Computed values

one Pd atom on free-standing monolayer 1H-MoSe2 with O in place of one Se of the upper face by HSE06+rVV10 on r2SCAN+rVV10 geometries (remark: the same calculation in r2SCAN+rVV10 missed its lab check) → depth of the deepest binding site below the free-atom energy (positive if bound) 2.06 eV, transition-state energy relative to the isolated atom, for passage through the sheet 1.38 eV, energy change from an adatom on the pristine sheet to the most stable site 0.01 eV, energy relative to an adatom on the pristine sheet at the transition state for passing through 3.45 eV
substitutional nitrogen impurity (N_O) in an amorphous oxide of In and Zn in the atomic ratio 2:1, fourfold O site in the pristine host with Zn at 2.09 Å and In at 2.15, 2.17 and 2.21 Å, EF = EC, ½N2 and ½O2 as references by DFT (r2SCAN) (remark: a learned potential made the glass; not checked against measurements, and a related check on crystals missed; one site in one model; in a larger cell the conduction band may take its electrons) → energy required to form the defect in charge state -1 4.57 eV
P in place of one Ni atom in the top plane of the ferromagnetic Ni(111) surface by r2SCAN+rVV10 on rescaled rev-vdW-DF2 geometries (remark: the same calculation in rev-vdW-DF2 missed its lab check on pure metals) → E_sub (P from PH3(g) − 3/2 H2(g), Ni to FM bulk Ni) -1.96 eV, impurity segregation energy, E(this site) − E(same site type 4.0 Å deep) -0.83 eV
elementary step CH3CCH* → CH3CC* + H* on β-Mo2N(001) (Mo/N termination) by harmonic transition-state theory on rev-vdW-DF2 (remark: this method missed its lab check on barriers) → log10 of the rate constant of the forward reaction in s⁻¹ at 200 °C 10.1, log10 of the rate constant of the forward reaction in s⁻¹ at 300 °C 10.8, log10 of the rate constant of the forward reaction in s⁻¹ at 400 °C 11.3, log10(k_rev/s⁻¹) at 300 °C, per site at unit coverages 8.0, log10 of the reaction probability per incident gas molecule at 300 °C 0.0
gaseous Te(OEt)2, name: diethoxotellurium by ωB97X-D3(BJ) → Te–O distance (center to ligand) 1.938 angstrom, O–Te–O valence angle 101 degrees
shorted capacitor of polar (Pca21) Hf0.5Zr0.5O2 (001) on W(110) and under Mo(110), 8 cation planes thick, ordered alloy, bcc W and bcc Mo strained to fit the film, abrupt single-domain model, polarization counted from cubic fluorite, polarized away from the top interface, planes counted from the interface that the polarization points away from by r2SCAN+rVV10 (remark: not checked against measurements) → mean Bader charge per cation in cation plane 7 2.66 e, mean Bader charge per cation in cation plane 8 2.29 e
Ge (Fd-3m), Te on Ge's site at the intrinsic stacking fault on (111), charge 0 by HSE06 on r2SCAN geometries (VASP) (remark: not checked against measurements; the reference site may not be converged; the charge may not stay on the guest; a lower structure may be missing) → segregation energy at the site closest to the fault plane (negative = bound) -0.390 eV
OH-terminated amorphous SiO2 (4.1 OH nm⁻²), MoO2Cl2 adsorbed on a full inhibitor layer of HCOOH (bound by HCOOH + OH* → CHO2* + H2O; 4.1 per nm²), in-plane cell area 1.45 nm², pressure of the gas 10 Pa by transition-state theory on ωB97M-V//r2SCAN+rVV10 (remark: not checked against measurements; one patch of a glass that a learned potential made; the slab has a lower form; with estimated vibrations) → base-10 logarithm of the equilibrium fractional coverage of the intact adsorbate at 400 °C, without reactions -5.8
zinc-blende GaAs, Si atom occupying a Ga lattice site, q = +1, defect density 1×10²⁰ cm⁻³, without phonon-carrier scattering by HSE06 (partly with r2SCAN force constants) + T-matrix and Boltzmann transport (remark: the same calculation in r2SCAN missed its lab check on dopants that give free carriers; the defect's scattering is probably a little low) → mean defect-induced phonon scattering rate at 0.5 THz 0.0053 ns⁻¹, mean defect-induced phonon scattering rate at 1 THz 0.10 ns⁻¹, mean defect-induced phonon scattering rate at 1.5 THz 0.78 ns⁻¹, mean defect-induced phonon scattering rate at 2 THz 6.2 ns⁻¹, mean defect-induced phonon scattering rate at 3 THz 45 ns⁻¹, mean defect-induced phonon scattering rate at 4 THz 7.9 ns⁻¹
monoclinic (P21/c) ZrO2 with V on 12.5% of the cation sites and N on 6.25% of the anion sites, stress-free, one quasi-random Zr28V4O60N4 cell by r2SCAN+rVV10 (remark: not checked against measurements) → direction-averaged optical permittivity 5.22
SiHF3* dissociation to SiHF2* + F* at the (110) surface of molybdenum by RPBE//rev-vdW-DF2 (remark: not checked against measurements) → reaction energy at infinite separation of the adsorbed species -0.90 eV
a-InGaZnO4 at a low density of 4.75 g/cm³, O atom (bonded to 1 In and 2 Ga at 1.81 to 2.18 Å), defect-free quenched configuration #8 by r2SCAN with semicore states (remark: such values missed their lab check; a learned potential made the glass) → C_Q(¹⁷O) 5.85 MHz
clean, 2×1-reconstructed (001) face of silicon, band of the umbrella of SiH3 bonded to Si (mixed with the wag of SiH2 bonded to C and Si; one mode per cell) at the reacting site after the step Si2H6(g) → Si2H5* + H* (at the two atoms of one dimer (bare Si and bare C)), 2.4 nm² supercell by DFT (PBEsol) (remark: not checked against measurements; the product may have lower forms; rough, from few k-points) → absolute IR intensity A per cell (E ∥ surface, both directions summed) 23 km/mol
first transition state in the aqueous cleavage of the Si-O bond of Si(NH2)3-OSiH3 (a cluster model of silicon oxynitride) by water (helped by H3PO4), 3 further explicit waters, etchant at 1 mol/L, associative path; at this point: Si-O forms by ωB97M-V/SMD//B3LYP-D4 → Si-O Wiberg bond order (bond to the leaving group) 0.68, net atomic charge of the silicon centre from intrinsic atomic orbitals 1.80 e, IAO charge q(O) of the leaving atom -1.02 e, Wiberg index of the developing Si···O bond 0.21
HCl-adsorbed GaN(10-10) (surface density 1.0 HCl nm⁻², no preadsorbed species), surface unit cell of 0.99 nm² by r2SCAN+rVV10 → back bonds broken per computational cell 0.0
gaseous BMe2(NEtMe) by PBE0-D3(BJ) → interatomic distance between the central boron atom and the carbon atom of the ligand 1.586 angstrom, interatomic distance between the central boron atom and the nitrogen atom of the ligand 1.405 angstrom, central B atomic charge from intrinsic atomic orbitals 0.32 e, net Bader charge on the B center 2.05 e